Relaxed structures from a DFT study of Mo on Si's site at the C core of the 90° Shockley partial in SiC (F-43m)

They can include metastable forms and reference structures, such as a clean host or a free molecule. Learned potentials proposed many of the starting structures, and made any amorphous part.

The defect in the dipole's cell (C288MoSi287), relaxed in r2SCAN:
576
Lattice="15.0888 -15.1411 0.0158 16.9147 15.1411 -0.0209 0 0 12.3218" pbc="T T T"
C 8.437 -7.883 0.01
C 13.82 -7.887 0.007
C 19.137 -7.868 0.009
Si 15.607 -7.255 0.009
Si 20.906 -7.253 0.009
C 15.647 -5.365 0.012
C 20.932 -5.381 0.02
Si 22.705 -4.791 0.037
Si 6.599 -4.691 0.008
Si 12.091 -4.718 0.004
Si 17.436 -4.732 0.013
C 27.858 -2.943 0.008
C 6.524 -2.801 0.005
C 12.196 -2.827 0.006
C 17.54 -2.844 0.016
Si 2.873 -2.193 0.007
Si 14.036 -2.201 0.011
Si 19.336 -2.21 0.016
C 2.612 -0.306 0.029
C 14.291 -0.318 0.012
C 19.559 -0.322 0.01
Si 0.806 0.321 -0.002
Si 16.089 0.32 0.006
Si 21.398 0.278 0.001
Si 6.047 0.363 0.017
C 16.272 2.209 0.009
C 21.631 2.182 0.017
C 11.068 2.341 -0.002
Si 18.07 2.845 0.01
Si 12.822 2.891 0.007
C 18.148 4.736 0.007
C 23.528 4.697 0.02
C 12.866 4.756 0.01
Si 25.338 5.329 -0.002
Si 9.342 5.383 -0.009
Si 14.628 5.371 0.007
Si 19.941 5.364 0.009
C 9.34 7.237 0.001
C 14.638 7.247 0.005
C 19.962 7.26 0.001
Si 11.106 7.839 0.019
Si 16.4 7.885 -0.001
Si 21.751 7.896 0.001
C 11.089 9.699 0.042
C 16.365 9.772 -0.009
C 21.729 9.795 -0.008
Si 12.835 10.337 0.004
Si 18.127 10.411 -0.011
C 22.767 -2.917 0.058
Si 10.912 0.496 0.144
Si 23.467 2.778 0.075
Si 24.531 -2.349 0.168
C 25.06 -0.557 0.652
Si 8.811 0.503 1.17
C 26.589 -0.521 1.343
C 13.043 -12.939 1.535
Si 14.806 -12.297 1.544
C 14.732 -10.408 1.546
C 20.027 -10.367 1.534
Si 11.124 -9.807 1.546
Si 16.502 -9.772 1.548
C 11.126 -7.889 1.544
C 16.49 -7.885 1.549
C 21.775 -7.885 1.545
Si 12.928 -7.256 1.548
C 7.549 -5.295 1.544
Si 9.367 -4.66 1.508
C 9.41 -2.733 1.451
Si 11.339 -2.154 1.532
C 22.135 -0.383 1.542
Si 18.717 0.318 1.546
Si 30.171 0.306 1.5
C 3.256 2.23 1.532
C 13.644 2.213 1.549
C 8.444 2.316 1.47
Si 26.252 2.723 1.535
Si 4.978 2.904 1.518
Si 10.197 2.942 1.53
C 15.493 4.732 1.548
C 26.233 4.665 1.529
C 10.217 4.79 1.543
Si 6.694 5.4 1.512
Si 11.989 5.37 1.548
Si 17.27 5.369 1.547
C 17.289 7.259 1.541
C 22.661 7.262 1.544
Si 13.751 7.861 1.547
Si 19.067 7.897 1.539
C 13.722 9.734 1.545
C 19.04 9.791 1.532
Si 15.466 10.39 1.532
Si 20.819 10.437 1.531
C 15.378 12.275 1.517
Si 17.111 12.93 1.518
C 16.887 14.821 1.512
Si 18.261 -7.25 1.55
Si 23.547 -7.302 1.557
Si 7.541 -7.227 1.554
C 23.548 -5.457 1.568
C 12.966 -5.355 1.551
C 18.294 -5.369 1.554
Si 25.301 -4.862 1.623
Si 20.069 -4.752 1.557
Si 14.773 -4.732 1.553
C 20.149 -2.869 1.559
C 3.824 -2.809 1.551
C 14.878 -2.84 1.558
Si 26.979 -2.352 1.553
Si 21.923 -2.274 1.574
Si 16.694 -2.204 1.556
Si 5.609 -2.141 1.567
C 5.333 -0.255 1.613
C 11.755 -0.303 1.596
C 16.909 -0.317 1.556
Si 3.477 0.345 1.561
Si 13.498 0.323 1.569
C 24.359 2.103 1.624
C 18.936 2.208 1.555
Si 15.42 2.845 1.552
Si 20.761 2.826 1.562
C 20.831 4.727 1.554
Si 22.638 5.342 1.566
C 11.992 7.231 1.556
C 25.283 -3.028 1.707
Si 23.897 0.209 1.855
C 9.09 -0.278 2.898
Si 27.423 0.252 2.939
Si 8.601 -2.104 3.024
C 29.294 -0.342 3.002
C 27.238 2.157 3.042
Si 29.027 2.817 3.049
Si 7.574 2.946 3.018
C 7.577 4.799 3.047
Si 14.476 12.91 3.048
C 15.709 -12.926 3.084
Si 17.459 -12.286 3.091
C 12.046 -10.423 3.082
C 17.391 -10.402 3.088
Si 13.83 -9.783 3.085
Si 19.146 -9.76 3.084
C 8.438 -7.881 3.09
C 13.822 -7.888 3.087
C 19.131 -7.888 3.088
Si 15.608 -7.256 3.089
Si 20.896 -7.274 3.087
Si 10.235 -7.23 3.081
C 15.647 -5.367 3.091
C 20.906 -5.417 3.095
C 10.257 -5.303 3.071
Si 22.674 -4.85 3.099
Si 12.082 -4.705 3.09
Si 17.434 -4.734 3.093
Si 6.651 -4.633 3.09
C 22.681 -3.024 3.101
C 27.867 -2.923 3.093
C 12.165 -2.808 3.103
C 17.537 -2.847 3.095
C 6.646 -2.666 3.091
Si 2.867 -2.194 3.085
Si 14.025 -2.194 3.102
Si 19.326 -2.22 3.096
C 2.622 -0.305 3.085
C 14.288 -0.311 3.128
C 19.535 -0.331 3.089
Si 0.82 0.323 3.065
Si 10.863 0.343 3.099
Si 16.09 0.323 3.111
Si 21.332 0.271 3.063
C 11.011 2.232 3.066
C 16.274 2.211 3.095
C 21.644 2.165 3.11
C 5.817 2.352 3.07
Si 12.787 2.846 3.084
Si 18.071 2.847 3.094
C 12.846 4.724 3.087
C 18.15 4.741 3.088
C 23.537 4.686 3.116
Si 25.345 5.331 3.077
Si 9.341 5.393 3.079
Si 14.617 5.355 3.087
Si 19.944 5.371 3.089
C 9.34 7.244 3.088
C 14.632 7.234 3.085
C 19.971 7.274 3.081
Si 11.112 7.83 3.102
Si 16.396 7.88 3.081
Si 21.765 7.916 3.08
C 11.103 9.678 3.123
C 16.364 9.767 3.072
C 21.76 9.837 3.071
Si 12.837 10.341 3.089
Si 18.125 10.409 3.07
C 18.029 12.297 3.059
Si 24.367 -2.359 3.245
Si 6.01 0.502 3.216
Si 23.52 2.758 3.166
C 23.848 -0.522 3.713
Si 8.102 0.51 4.254
C 22.317 -0.498 4.438
C 26.769 -0.388 4.512
C 13.034 -12.94 4.612
Si 14.804 -12.301 4.623
C 14.731 -10.41 4.626
C 20.026 -10.363 4.634
Si 11.147 -9.78 4.622
Si 16.501 -9.774 4.628
C 11.139 -7.872 4.62
C 16.488 -7.887 4.63
C 21.778 -7.881 4.628
Si 18.26 -7.253 4.629
Si 23.549 -7.288 4.643
Si 7.54 -7.226 4.63
Si 12.936 -7.248 4.626
C 12.974 -5.353 4.626
C 18.291 -5.374 4.633
C 7.548 -5.297 4.63
Si 20.066 -4.764 4.633
Si 9.365 -4.662 4.623
Si 14.779 -4.73 4.632
C 20.144 -2.889 4.637
C 3.806 -2.826 4.62
C 14.89 -2.842 4.636
C 9.403 -2.735 4.622
Si 21.917 -2.327 4.624
Si 26.977 -2.284 4.61
Si 16.704 -2.204 4.638
Si 5.574 -2.142 4.628
C 16.939 -0.318 4.643
Si 3.414 0.337 4.646
Si 18.741 0.318 4.633
Si 30.158 0.306 4.562
C 3.248 2.23 4.622
C 13.631 2.216 4.631
C 18.94 2.21 4.634
C 8.433 2.319 4.554
Si 15.416 2.844 4.631
Si 20.764 2.828 4.631
Si 26.338 2.808 4.615
Si 4.974 2.91 4.622
Si 10.19 2.896 4.604
C 15.489 4.731 4.629
C 20.831 4.73 4.629
C 26.276 4.714 4.61
C 10.213 4.761 4.615
Si 6.696 5.4 4.599
Si 11.984 5.356 4.629
Si 17.268 5.367 4.627
Si 22.638 5.354 4.634
C 11.993 7.216 4.634
C 17.287 7.257 4.622
C 22.659 7.27 4.621
Si 13.752 7.854 4.625
Si 19.065 7.893 4.62
C 13.727 9.726 4.62
C 19.036 9.785 4.611
Si 15.468 10.391 4.61
Si 20.812 10.429 4.609
C 15.38 12.281 4.593
Si 17.115 12.932 4.596
C 16.892 14.824 4.58
C 23.55 -5.433 4.651
Si 25.312 -4.844 4.67
C 25.296 -2.992 4.707
Si 11.297 -2.156 4.658
C 5.159 -0.28 4.683
C 11.573 -0.272 4.704
Si 13.433 0.336 4.663
C 24.557 2.143 4.706
Si 25.024 0.251 4.879
C 7.822 -0.283 5.964
C 27.867 -2.933 6.142
Si 8.319 -2.136 6.095
C 19.649 -0.332 6.132
C 29.367 -0.344 6.116
Si 21.522 0.271 6.086
Si 27.577 0.257 6.058
C 21.685 2.171 6.143
C 27.264 2.155 6.147
C 5.869 2.258 6.147
Si 29.04 2.828 6.144
Si 7.583 2.934 6.106
C 7.575 4.789 6.134
C 18.031 12.301 6.143
Si 14.483 12.902 6.13
C 15.702 -12.926 6.168
Si 17.453 -12.284 6.172
C 12.051 -10.415 6.165
C 17.391 -10.396 6.17
Si 13.835 -9.778 6.168
Si 19.145 -9.741 6.167
C 8.441 -7.875 6.171
C 13.824 -7.883 6.168
C 19.138 -7.867 6.169
Si 15.61 -7.253 6.171
Si 20.908 -7.251 6.169
Si 10.242 -7.237 6.161
C 15.651 -5.362 6.174
C 20.934 -5.377 6.176
C 10.274 -5.326 6.151
Si 22.707 -4.785 6.19
Si 6.599 -4.689 6.169
Si 12.094 -4.715 6.166
Si 17.44 -4.731 6.175
C 22.767 -2.898 6.192
C 6.523 -2.8 6.166
C 12.199 -2.824 6.168
C 17.551 -2.842 6.178
Si 2.873 -2.192 6.17
Si 14.04 -2.199 6.176
Si 19.353 -2.216 6.174
C 2.611 -0.305 6.193
C 14.299 -0.316 6.179
Si 0.805 0.322 6.164
Si 16.101 0.322 6.175
Si 6.046 0.363 6.179
C 16.275 2.21 6.173
C 11.067 2.342 6.161
Si 18.073 2.844 6.17
Si 23.536 2.784 6.179
Si 12.82 2.892 6.17
C 18.148 4.736 6.168
C 23.542 4.703 6.166
C 12.866 4.756 6.172
Si 25.349 5.34 6.151
Si 9.341 5.383 6.154
Si 14.627 5.372 6.169
Si 19.941 5.363 6.166
C 9.34 7.238 6.165
C 14.638 7.247 6.167
C 19.962 7.261 6.161
Si 11.112 7.829 6.172
Si 16.399 7.887 6.162
Si 21.749 7.901 6.158
C 11.099 9.681 6.183
C 16.365 9.773 6.154
C 21.728 9.799 6.151
Si 12.839 10.338 6.153
Si 18.127 10.412 6.151
Si 24.544 -2.343 6.283
Si 10.911 0.497 6.307
C 25.091 -0.52 6.628
Si 8.81 0.504 7.332
C 26.595 -0.518 7.433
C 9.411 -2.731 7.612
C 8.444 2.317 7.631
C 13.043 -12.939 7.701
Si 14.807 -12.297 7.708
C 14.734 -10.407 7.708
C 20.028 -10.364 7.695
Si 11.129 -9.802 7.705
Si 16.504 -9.769 7.71
C 11.13 -7.885 7.705
C 16.494 -7.882 7.711
C 21.775 -7.878 7.706
Si 12.931 -7.253 7.709
Si 23.545 -7.292 7.719
Si 7.542 -7.222 7.712
Si 18.266 -7.244 7.711
C 12.971 -5.352 7.712
C 18.304 -5.361 7.715
C 23.547 -5.44 7.729
C 7.55 -5.292 7.705
Si 9.369 -4.658 7.669
Si 14.779 -4.728 7.715
Si 20.081 -4.739 7.718
C 20.179 -2.853 7.72
C 3.823 -2.809 7.714
C 14.89 -2.836 7.72
Si 26.99 -2.354 7.68
Si 11.341 -2.152 7.694
Si 16.713 -2.202 7.719
Si 21.96 -2.246 7.73
Si 5.608 -2.141 7.729
C 22.22 -0.353 7.7
C 16.957 -0.316 7.711
Si 3.476 0.346 7.725
Si 13.5 0.325 7.731
Si 18.795 0.314 7.699
Si 30.16 0.307 7.671
C 3.256 2.231 7.694
C 13.645 2.215 7.711
C 18.959 2.204 7.704
Si 26.265 2.736 7.686
Si 15.421 2.848 7.712
Si 20.784 2.812 7.701
Si 4.978 2.907 7.68
Si 10.196 2.943 7.692
C 15.493 4.733 7.709
C 20.839 4.72 7.701
C 26.241 4.672 7.687
C 10.217 4.791 7.705
Si 6.694 5.405 7.675
Si 11.988 5.371 7.71
Si 17.27 5.369 7.707
Si 22.639 5.357 7.702
C 11.991 7.232 7.717
C 17.289 7.26 7.703
C 22.661 7.271 7.697
Si 13.749 7.863 7.707
Si 19.068 7.896 7.699
C 13.719 9.738 7.702
C 19.04 9.791 7.694
Si 15.464 10.392 7.693
Si 20.819 10.437 7.692
C 15.373 12.278 7.678
Si 17.109 12.931 7.681
C 16.879 14.821 7.679
Si 25.315 -4.886 7.75
C 25.314 -3.068 7.785
C 5.332 -0.254 7.775
C 11.756 -0.301 7.758
Si 24 0.281 7.824
C 24.374 2.146 7.753
C 9.089 -0.277 9.059
Si 27.346 0.225 9.132
C 15.709 -12.925 9.247
C 12.039 -10.432 9.244
C 17.393 -10.398 9.25
Si 13.828 -9.786 9.247
Si 19.149 -9.754 9.246
C 13.822 -7.889 9.248
Si 20.903 -7.258 9.25
Si 10.235 -7.229 9.241
C 10.258 -5.302 9.232
C 27.854 -2.923 9.246
Si 2.864 -2.195 9.247
Si 8.601 -2.103 9.184
C 2.618 -0.304 9.248
C 29.257 -0.344 9.172
Si 0.814 0.323 9.231
C 27.216 2.14 9.208
C 11.011 2.233 9.227
C 16.282 2.211 9.249
C 5.818 2.353 9.231
Si 12.787 2.849 9.245
Si 18.081 2.843 9.246
Si 29.018 2.805 9.213
Si 7.574 2.948 9.18
C 12.845 4.728 9.249
C 18.155 4.737 9.244
C 7.576 4.802 9.208
Si 25.343 5.337 9.23
Si 9.34 5.396 9.24
Si 14.617 5.357 9.248
Si 19.95 5.366 9.243
C 9.338 7.249 9.249
C 14.63 7.238 9.246
C 19.974 7.271 9.238
Si 16.395 7.881 9.242
Si 21.766 7.915 9.238
C 16.36 9.768 9.234
C 21.761 9.836 9.232
Si 12.832 10.343 9.246
Si 18.123 10.409 9.231
C 18.024 12.297 9.222
Si 14.464 12.91 9.211
Si 17.46 -12.284 9.253
C 8.44 -7.879 9.25
C 19.138 -7.877 9.25
Si 15.61 -7.255 9.25
C 15.654 -5.364 9.253
C 20.922 -5.39 9.259
Si 22.688 -4.807 9.269
Si 12.084 -4.705 9.251
Si 17.444 -4.728 9.256
Si 6.651 -4.632 9.251
C 22.731 -2.945 9.276
C 12.168 -2.807 9.263
C 17.558 -2.841 9.258
C 6.646 -2.666 9.252
Si 24.487 -2.428 9.31
Si 14.03 -2.192 9.26
Si 19.361 -2.21 9.266
C 14.298 -0.31 9.282
C 19.607 -0.323 9.263
Si 10.862 0.344 9.259
Si 16.107 0.323 9.261
Si 21.446 0.283 9.288
C 21.652 2.186 9.267
Si 23.479 2.823 9.261
C 23.528 4.722 9.252
Si 11.11 7.834 9.263
C 11.096 9.684 9.281
C 24.5 -0.581 9.352
Si 6.011 0.503 9.377
Si 8.103 0.51 10.414
C 26.722 -0.45 10.742
Si 30.133 0.301 10.731
C 8.434 2.32 10.714
C 16.878 14.824 10.743
C 13.025 -12.944 10.776
Si 14.798 -12.303 10.785
C 14.728 -10.411 10.788
C 20.027 -10.361 10.795
Si 11.139 -9.791 10.784
Si 16.5 -9.773 10.79
C 11.133 -7.881 10.781
C 16.49 -7.885 10.791
C 21.778 -7.877 10.789
Si 12.933 -7.253 10.786
Si 23.547 -7.283 10.803
Si 7.54 -7.228 10.792
Si 18.263 -7.247 10.791
C 12.973 -5.356 10.786
C 18.301 -5.365 10.796
C 23.548 -5.427 10.814
C 7.548 -5.298 10.791
Si 25.308 -4.843 10.842
Si 9.365 -4.663 10.784
Si 14.779 -4.731 10.791
Si 20.078 -4.744 10.802
C 20.177 -2.866 10.809
C 3.806 -2.828 10.781
C 14.891 -2.843 10.794
C 9.403 -2.735 10.782
Si 21.965 -2.255 10.833
Si 26.985 -2.304 10.794
Si 11.297 -2.156 10.817
Si 16.706 -2.203 10.794
Si 5.574 -2.142 10.788
C 22.253 -0.411 10.848
C 5.16 -0.281 10.843
C 16.94 -0.318 10.795
Si 3.415 0.337 10.806
Si 13.436 0.335 10.817
Si 18.743 0.318 10.792
C 3.249 2.231 10.782
C 13.633 2.216 10.789
C 18.94 2.21 10.791
C 24.434 2.241 10.811
Si 15.419 2.843 10.787
Si 20.757 2.833 10.798
Si 26.328 2.785 10.771
Si 4.974 2.912 10.783
Si 10.191 2.897 10.765
C 15.491 4.73 10.787
C 20.83 4.732 10.79
C 26.255 4.696 10.771
C 10.213 4.762 10.775
Si 6.696 5.402 10.759
Si 11.983 5.361 10.791
Si 17.271 5.365 10.785
Si 22.633 5.356 10.795
C 11.989 7.225 10.8
C 17.288 7.255 10.781
C 22.659 7.269 10.784
Si 13.749 7.858 10.787
Si 19.066 7.89 10.779
C 13.72 9.731 10.783
C 19.036 9.783 10.771
Si 15.462 10.392 10.773
Si 20.813 10.427 10.771
C 15.369 12.282 10.758
Si 17.107 12.932 10.759
C 25.291 -2.989 10.88
C 11.574 -0.272 10.862
Mo 24.586 0.261 10.97
C 7.823 -0.284 12.124
Si 27.51 0.235 12.248
C 15.702 -12.927 12.327
Si 17.452 -12.284 12.332
C 12.042 -10.423 12.326
C 17.39 -10.397 12.33
Si 13.829 -9.783 12.329
Si 19.144 -9.741 12.327
Si 10.237 -7.243 12.323
C 10.271 -5.33 12.311
Si 8.319 -2.137 12.256
C 29.341 -0.344 12.286
C 27.235 2.144 12.309
C 5.87 2.257 12.307
Si 29.025 2.817 12.305
Si 7.584 2.933 12.267
C 7.575 4.789 12.293
C 18.031 12.299 12.301
Si 14.471 12.902 12.301
